Computed values

| crystal | symmetry | theory | computed HISS band gap [eV] | computed HISS minimum direct gap minus fundamental gap [eV] |
|---|---|---|---|---|
| triclinic Cs2Li2Al3Cl13 | P1 | HISS | 7.43 | 0.03 |
| rhombohedral Eu3(AsO4)2 | R-3m | HISS | 2.94 | 0.02 |